Calculated properties

We ran r2SCAN meta-GGA on lutetium at the vanadium position (Lu$_{\mathrm{V}}$) in AlB2-type vanadium diboride (#191) (1 in every 8 substituted) and found that its D(E) averaged from about 0.4 eV below to about 0.4 eV above E$_{F}$ is 0.368 states/eV per atom.
When the (100) surface plane of stannite Cu$_{2}$HgSiTe$_{4}$ (#121) (15.2 Å slab) is calculated with HSE06 hybrid DFT, the valence band maximum below the vacuum level is 5.0 eV.